## pyridine adsorbed on bare InP(110), non-dissociative adsorption, θ = 0.68 nm⁻²
r2SCAN+rVV10 results
d_min(N_ads-In_surf): 2.31 Å